Sn$_2$ZrHfPb$_4$O$_{12}$ (space group Amm2) / SevenNet-l3i5 (machine-learned potential) (remark: doubtful: the cell and its end members may not have kept one structure) / mixing enthalpy with respect to Pmm2 Pb$_2$HfSnO$_6$ and Pmm2 Pb$_2$ZrSnO$_6$: -0.058 meV atom⁻¹